Computed values

| compound | symmetry | method | theoretical bandgap energy [eV] |
|---|---|---|---|
| strontium silicide (SrSi23) | Pm-3n | HSE06 | 0.0 |
| Sr11Ge4N6 | P4/nbm | HSE06 | 0.4 |
| CoFe(PO4)2 | P21/m | HSE06 | 2.8 |
| C10H12Cl2CuN4O2 | P-1 | HSE06 | 2.5 |
| barium cerium chromium sulfide (Ba3CeCrS6) | R-3c | HSE06 | 2.4 |
| Sr2CuAtO6 | I4/m | r2SCAN+U | 0.0 |
| Np2OF8 | Immm | HSE06 | 3.6 |
| cesium barium indium fluoride (CsBaInF6) | Imma | HSE06 | 6.7 |